Calculated properties

crystal  space group  case  method  remark  result
free-standing 2H-MoSe₂ monolayer with an Al interstitial inside the layer  -  -  r²SCAN+rVV10 + SOC  the same atoms are lower as another defect; its charges may be different centres; such values missed their lab check  (+/0) defect level above the top of the valence band 0.16 eV; (+/0) defect level below the bottom of the conduction band 1.30 eV; absolute (+1/0) transition level (vacuum level = 0) -5.32 eV; (0/-) defect level above the top of the valence band 0.90 eV; (0/-) defect level below the bottom of the conduction band 0.56 eV; absolute (0/-1) transition level (vacuum level = 0) -4.58 eV
YAl₃N₄  Cm  substitutional Au on the Al site, chemically ordered alloy, 2a site, 4 N neighbors, mean bond length 1.96 Å  G₀W₀@r²SCAN + r²SCAN relaxation energies  spin-orbit coupling matters here, and is left out; less sure for a partly filled d or f shell; a charge may not be stable; an unsure finite-size correction; the carriers may be the host's own; the host's gap may be too narrow; not converged with the cell's size; not checked against measurements  (4+/3+) defect level above the top of the valence band 0.23 eV
free-standing BiOCl monolayer with an Cl adatom  -  -  r²SCAN+rVV10 + SOC  such values missed their lab check  (0/-) defect level above the top of the valence band 0.90 eV; (0/-) defect level below the bottom of the conduction band 1.95 eV; absolute (0/-1) transition level (vacuum level = 0) -6.84 eV; (-/2-) defect level above the top of the valence band 3.43 eV; (-/2-) defect level below the bottom of the conduction band -0.58 eV; absolute (-1/-2) transition level (vacuum level = 0) -4.31 eV
MgZnO₂  Pmc2₁  substitutional W on the Zn site, ordered phase of the alloy  r²SCAN with HSE06 band edges  spin-orbit coupling matters here, and is left out; less sure for a partly filled d or f shell; a charge may not be stable; the host's gap may be too narrow  (2+/+) defect level above the top of the valence band 3.67 eV; (2+/+) defect level below the bottom of the conduction band 0.19 eV; (+/0) defect level above the top of the valence band 3.75 eV; (+/0) defect level below the bottom of the conduction band 0.12 eV
zinc-blende BP  -  substitutional Ba on the B site  HSE06 hybrid DFT  not converged with the cell's size; not checked against measurements  (+/0) defect level above the top of the valence band 0.52 eV; (+/0) defect level below the bottom of the conduction band 1.44 eV
cubic InP  F4̄3m  substitutional Ga on the P site, charge-state-specific ground-state geometry  HSE06 hybrid DFT  the spin is unsure  (0/-) defect level above the top of the valence band 0.79 eV; ∂(ε(0/-1) − E_VBM)/∂P -2 meV/GPa; d[E_C − ε(0/-1)]/dP 91 meV/GPa
beta-Si3N4  P63/m  interstitial Fe, in its lowest form at each charge  DD-r²SCAN  not checked against measurements  (2+/+) defect level above the top of the valence band 2.09 eV; ∂(ε(+2/+1) − E_VBM)/∂P -2 meV/GPa; d[E_C − ε(+2/+1)]/dP 17 meV/GPa
InGaZnO₄  P2/m  substitutional Li on the Zn site neighboring interstitial F, cation-ordered structure, total magnetic moment 1 μB for q = -1 and 0 μB for q = -2  HISS  the pair isn't bound at some charges; this method missed its lab check  (-/2-) defect level above the top of the valence band 2.02 eV; (-/2-) defect level below the bottom of the conduction band 2.02 eV
rutile TiO₂  -  substitutional Pt on the Ti site, total magnetic moment 0 μB for q = 0 and 1 μB for q = -1  HSE06 hybrid DFT  depends on the cell's size  (0/-) defect level above the top of the valence band 2.88 eV; (0/-) defect level below the bottom of the conduction band 0.54 eV
4H-SiC  P63mc  vanadium (V, which isn't a vacancy) on Si's site next to a vacancy of Si, in its lowest form at each charge  HSE06 hybrid DFT  the spin is unsure; not checked against measurements  (-/2-) defect level above the top of the valence band 2.40 eV; ∂(ε(-1/-2) − E_VBM)/∂P 1 meV/GPa; d[E_C − ε(-1/-2)]/dP 1 meV/GPa
GaAl₇N₈  Cm  interstitial Ag, ordered phase of the alloy  G₀W₀@r²SCAN + r²SCAN relaxation energies  a lower state may be missing; less sure for a partly filled d or f shell; an unsure finite-size correction; the host's gap may be too narrow; not converged with the cell's size; not checked against measurements  (2+/+) defect level above the top of the valence band 0.53 eV
ZrSiO₄  I4₁/amd  Si vacancy, net spin moment: 0 μB for charge -2, 1 μB for charge -3, metastable defect configuration for charge -2  HSE06 hybrid DFT  one charge is never the lowest (negative U)  (2-/3-) defect level above the top of the valence band 2.16 eV; (2-/3-) defect level below the bottom of the conduction band 4.30 eV
Al₄Sb₃As  P4̄3m  substitutional Au on the Al site, ordered phase of the alloy  r²SCAN+rVV10 with HSE06 band edges  spin-orbit coupling matters here, and is left out; less sure for a partly filled d or f shell  (0/-) defect level above the top of the valence band 0.55 eV; (0/-) defect level below the bottom of the conduction band 0.88 eV; (-/2-) defect level above the top of the valence band 1.02 eV; (-/2-) defect level below the bottom of the conduction band 0.41 eV
InAlP2  P-4m2  S on P's site  r²SCAN with HSE06 band edges  a charge may not be stable; this method missed its lab check  (+/-) defect level above the top of the valence band 2.16 eV; (+/-) defect level below the bottom of the conduction band 0.11 eV
Si₂CN₄  Aea2  substitutional Re on the Si site  DD-RSH-CAM  spin-orbit coupling matters here, and is left out; less sure for a partly filled d or f shell; a charge may not be stable; the carriers may be the host's own  (3+/2+) defect level above the top of the valence band 0.17 eV; (3+/2+) defect level below the bottom of the conduction band 7.29 eV
gamma-InSe  -  interstitial Ag  DD-RSH-CAM + a hydrogenic model with r²SCAN's band mass  a lower state may be missing; less sure for a partly filled d or f shell; this method missed its lab check  (+/0) defect level above the top of the valence band 1.43 eV; (+/0) defect level below the bottom of the conduction band 0.02 eV